Formula  Case  Theory  Remark  ²⁷Al isotropic hyperfine coupling constant [MHz]  ²⁷Al dipolar hyperfine coupling b (A_∥ = a_iso + 2b) [MHz]
aluminum nitride  N_i–Ga_Al pair, charge +2, spin 1/2, about C1 symmetry, nucleus: Al with 4 N at 1.83 to 2.00 Å, 2.48 Å from the atom with the most spin  DD-PBE0 on HSE06 geometries  the isotropic part lacks core polarization  26.6  5.12
α-alumina  Hf_Al–F_O pair, charge +1, spin 1/2, about C1 symmetry, nucleus: Al with 6 O at 1.84 to 2.00 Å, 3.61 Å from the atom with the most spin  r2SCAN on HSE06 geometries  the isotropic part lacks core polarization  18.3  0.96